| Compound | Space group | Functional | Result |
|---|---|---|---|
| Cu2HgSnSSe3 | Cm | GGA-PBEsol | volume per atom 23 Å³ per atom |
| rhombohedral BeZn$_{4}$S$_{3}$Se$_{2}$ | #160 | GGA-PBEsol | lowest optical-branch frequency at the BZ center (negative for an imaginary mode) 42.48 cm⁻¹ |